Calculated properties

Crystal  Symmetry  System  Theory  Remark  Result
cubic diamond (carbon)  -  Sn–C complex (Sn_C–Cᵢ), in its lowest form at each charge  DFT-HSE06  depends on the cell's size; the spin is unsure  (1-/0) defect level above the top of the valence band 3.09 eV; pressure dependence of the (0/-1) level above EV, d(ET − EV)/dP 2 meV/GPa; shift per unit pressure of the (0/-1) trap depth measured from the conduction band edge, EC − ET 4 meV/GPa
paired Nb_W and C_S substitutionals at adjacent sites in free-standing monolayer 2H-WS₂  -  -  r²SCAN+rVV10  such values missed their lab check  (2-/1-) defect level above the top of the valence band 2.30 eV; (2-/1-) defect level below the bottom of the conduction band -0.33 eV; CTL (-1/-2) w.r.t. vacuum -3.65 eV
HfO2  P42/nmc  In on Hf's site  DD-RSH-CAM  this method missed its lab check  (1-/1+) defect level above the top of the valence band 2.20 eV; (1-/1+) defect level below the bottom of the conduction band 5.15 eV
galena (lead(II) sulfide)  -  B interstitial  r²SCAN+rVV10 with HSE06 band edges  a lower state may be missing; spin-orbit coupling matters here, and is left out; this method missed its lab check  (1+/3+) defect level above the top of the valence band 0.69 eV; (1+/3+) defect level below the bottom of the conduction band 0.12 eV
tin ad-atom on a free-standing InSe sheet one layer thick  -  -  r²SCAN+rVV10  such values missed their lab check  (1-/0) defect level above the top of the valence band 2.23 eV; (1-/0) defect level below the bottom of the conduction band -0.16 eV; CTL (0/-1) w.r.t. vacuum -4.04 eV
single Co adatom on a freestanding 1T-SnS₂ monolayer  -  -  dielectric-dependent range-separated hybrid r²SCAN  at one charge the adatom has sunk in, nearly as a split interstitial; the defect holds the carrier little better than the perfect sheet does; such values missed their lab check  (1+/2+) defect level above the top of the valence band 0.53 eV; (1+/2+) defect level below the bottom of the conduction band 3.06 eV; CTL (+2/+1) w.r.t. vacuum -7.50 eV
2H-molybdenum ditelluride  P6₃/mmc  substitutional Ca impurity at the Mo site  DFT-HSE06  -  (1-/0) defect level above the top of the valence band 0.10 eV; (1-/0) defect level below the bottom of the conduction band 1.11 eV; (2-/1-) defect level above the top of the valence band 0.81 eV; (2-/1-) defect level below the bottom of the conduction band 0.40 eV
β-gallium(III) oxide  C2/m  substitutional Na impurity at the Ga site, on the Ga site with 6 O neighbours at a mean 2.00 Å, net spin 2 μB at charge +2 and 1 μB at charge +1  DD-r²SCAN  -  (1+/2+) defect level above the top of the valence band 1.30 eV; (1+/2+) defect level below the bottom of the conduction band 4.25 eV
GaAs (gallium arsenide)  -  Be–vacancy complex (Be_Ga–V_As), net spin 1 μB at charge +1 and 0 μB at charge 0, in a metastable form at charge +1 and 0  DFT-HSE06  one charge is never the lowest (negative U)  (0/1+) defect level above the top of the valence band 0.08 eV; (0/1+) defect level below the bottom of the conduction band 1.27 eV
Co interstitial in hydrogenated amorphous silicon carbonitride (a-SiCN:H, 21 at.% H)  -  mean over cells' lowest sites  PBEsol on r²SCAN geometries  not checked against measurements; the glass is a bond-switching model; the guest binds to a flaw of the glass in some cells; this method may prefer other sites  (0/1+) defect level above the top of the valence band 1.20 eV; (1-/0) defect level above the top of the valence band 1.55 eV
Si₂CN₄ (silicon carbodiimide nitride)  Aea2  substitutional Pd impurity at the Si site  DFT-HSE06  less sure for a partly filled d or f shell; a charge may not be stable; the carriers may be the host's own; the host's gap may be too narrow  (4-/3-) defect level above the top of the valence band 5.76 eV; (4-/3-) defect level below the bottom of the conduction band 0.03 eV
Si (silicon)  -  In–O complex (In_Si–Oᵢ), net spin 1 μB at charge 0 and 0 μB at charge -1  DD-r²SCAN  the pair isn't bound at some charges  (1-/0) defect level above the top of the valence band 0.35 eV; (1-/0) defect level below the bottom of the conduction band 0.80 eV
4H-silicon carbide  -  pair made of a substitutional vanadium impurity at the Si site and a C-site vacancy, on the hexagonal site of C and the quasi-cubic site of Si, net spin 1 μB at charge +2 and 2 μB at charge +1, in a metastable form at charge +1  DFT-HSE06  -  (1+/2+) defect level above the top of the valence band 0.41 eV; (1+/2+) defect level below the bottom of the conduction band 2.73 eV
Ge4SeS3  P-1  I on Se's site, an ordered alloy  DD-RSH-CAM  this method missed its lab check  (1-/1+) defect level above the top of the valence band 1.40 eV; (1-/1+) defect level below the bottom of the conduction band 0.17 eV
Ga₃AlP₄  P4̄3m  Ti interstitial, an ordered alloy  r²SCAN with HSE06 band edges  a lower state may be missing; less sure for a partly filled d or f shell  (1+/2+) defect level above the top of the valence band 0.68 eV; (1+/2+) defect level below the bottom of the conduction band 1.61 eV; (0/1+) defect level above the top of the valence band 1.98 eV; (0/1+) defect level below the bottom of the conduction band 0.31 eV
Ir_i in amorphous TiSi₂O₆  -  mean over cells' lowest sites  r²SCAN+rVV10 on r²SCAN geometries  not checked against measurements; a learned potential made the glass  (2+/3+) defect level above the top of the valence band 0.79 eV; (1+/2+) defect level above the top of the valence band 1.42 eV; (0/1+) defect level above the top of the valence band 2.26 eV; (1-/0) defect level above the top of the valence band 3.01 eV
α-quartz silica  -  C–vacancy complex (C_Si–V_O), net spin 0 μB at charge 0 and 1 μB at charge -1, in a metastable form at charge 0  HISS  it has rearranged away from the named sites; this method missed its lab check  (1-/0) defect level above the top of the valence band 5.84 eV; (1-/0) defect level below the bottom of the conduction band 3.14 eV
diamond-cubic Ge  Fd-3m  Al on Ge's site next to Ga on Ge's site, net spin 1 μB at charge -1 and 0 μB at charge -2  DD-r²SCAN  the pair isn't bound at some charges  (2-/1-) defect level above the top of the valence band 0.23 eV; (2-/1-) defect level below the bottom of the conduction band 0.47 eV
A-type lanthana  -  substitutional Sb impurity at the La site, net spin 0 μB at charge +2 and 1 μB at charge +1, in a metastable form at charge +2  DFT-r2SCAN  one charge is never the lowest (negative U); this method missed its lab check  (1+/2+) defect level above the top of the valence band 1.06 eV; (1+/2+) defect level below the bottom of the conduction band 3.17 eV
B-niobium(V) oxide  C2/c  Ag interstitial  DFT-HSE06  a lower state may be missing; less sure for a partly filled d or f shell; an unsure finite-size correction; a charge may not be stable; the host's gap is unsure; this method missed its lab check  (4+/5+) defect level above the top of the valence band 0.54 eV; (4+/5+) defect level below the bottom of the conduction band 3.54 eV
CuAu-I GaAlAs₂  -  substitutional Sr impurity at the Al site, an ordered alloy  r²SCAN with HSE06 band edges + a polaron self-interaction correction  may be too deep; this method missed its lab check  (1-/0) defect level above the top of the valence band 0.71 eV; (1-/0) defect level below the bottom of the conduction band 1.13 eV
HfSiO4  I41/amd  Co on Hf's site, net spin 5 μB at charge 0 and 4 μB at charge -1  DD-r²SCAN  -  (1-/0) defect level above the top of the valence band 1.62 eV; (1-/0) defect level below the bottom of the conduction band 6.96 eV
an extra Rh atom in amorphous silicon oxycarbide with 9% C and no H  -  mean over cells' lowest sites  DD-PBE0 on r²SCAN geometries  not checked against measurements; the glass is a bond-switching model; this method may prefer other sites  (2+/3+) defect level above the top of the valence band 0.73 eV; (1+/2+) defect level above the top of the valence band 2.05 eV; (0/1+) defect level above the top of the valence band 3.84 eV; (1-/0) defect level above the top of the valence band 4.79 eV
rhombohedral antimony(III) telluride  R3̄m  substitutional Nb impurity at the Sb site  DD-RSH-CAM  an unsure finite-size correction; spin-orbit coupling matters here, and is left out; less sure for a partly filled d or f shell; a charge may not be stable; this method missed its lab check  (0/1+) defect level above the top of the valence band 0.00 eV; (0/1+) defect level below the bottom of the conduction band 0.28 eV
β-silicon nitride  -  vacancy–H complex (V_N–Hᵢ), on the N site with 3 Si neighbours at a mean 1.73 Å, net spin 1 μB at charge +1 and 0 μB at charge 0, in a metastable form at charge 0  HISS  one charge is never the lowest (negative U); this method missed its lab check  (0/1+) defect level above the top of the valence band 2.33 eV; (0/1+) defect level below the bottom of the conduction band 4.30 eV
ceria (cerium dioxide)  Fm3̄m  substitutional Be impurity at the Ce site  DFT-HSE06  r2SCAN misplaces the host's 4f levels; the host's gap may be too narrow  (2-/2+) defect level above the top of the valence band 1.83 eV; (2-/2+) defect level below the bottom of the conduction band 1.80 eV
O_i in amorphous InGaZnO₄ with a low mass density of 5.24 g/cm³  -  at a site where it rests at charge 0 as a peroxide ion, with O bonded to Ga at 1.99 Å, In at 2.21 Å, and O bonded to Zn at 2.07 Å, In at 2.25 Å, Zn at 2.29 Å  DFT-r2SCAN  a learned potential made the glass; not checked against measurements, and a related check on crystals missed; one site in one model; includes a lasting rearrangement of the glass  (2-/0) defect level above the top of the valence band 0.34 eV
InAl₃As₄  P4̄3m  substitutional Sn impurity at the In site, an ordered alloy  DFT-HSE06  a charge may not be stable; this method missed its lab check  (0/1+) defect level above the top of the valence band 2.02 eV; (0/1+) defect level below the bottom of the conduction band 0.13 eV; (1-/0) defect level above the top of the valence band 2.08 eV; (1-/0) defect level below the bottom of the conduction band 0.07 eV
ferroelectric lithium niobate  R3c  substitutional vanadium impurity at the Nb site  G0W0@r²SCAN + r²SCAN relaxation energies  less sure for a partly filled d or f shell; the carriers may be the host's own; a charge may not be stable; the host's gap is unsure; not converged with the cell's size; not checked against measurements  (3+/4+) defect level above the top of the valence band 1.07 eV; (2+/3+) defect level above the top of the valence band 0.92 eV
stibnite Sb2S3  Pnma  Ge on Sb's site, on the 4c site with 5 S neighbours at a mean 2.70 Å  DD-RSH-CAM  this method missed its lab check  (1-/1+) defect level above the top of the valence band 0.74 eV; (1-/1+) defect level below the bottom of the conduction band 1.07 eV
Al₇BN₈  Cm  substitutional Pb impurity at the Al site, an ordered alloy, on the 4b site with 4 N neighbours at a mean 1.90 Å  DD-RSH-CAM  spin-orbit coupling matters here, and is left out; the carriers may be the host's own; a charge may not be stable; this method missed its lab check  (3-/1-) defect level above the top of the valence band 5.47 eV; (3-/1-) defect level below the bottom of the conduction band 0.43 eV
cubic scandia  Ia3̄  substitutional Pt impurity at the Sc site, on the 24d site with 6 O neighbours at a mean 2.12 Å  r²SCAN with HSE06 band edges  spin-orbit coupling matters here, and is left out; less sure for a partly filled d or f shell; a charge may not be stable; the carriers may be the host's own; the host's gap may be too narrow  (2+/3+) defect level above the top of the valence band 0.29 eV; (2+/3+) defect level below the bottom of the conduction band 5.40 eV